Simulation summary

NbCrIr₂ (space group P4/mmm) | r2SCAN | average spin moment per Cr atom including induced moments: 2.87 μ_B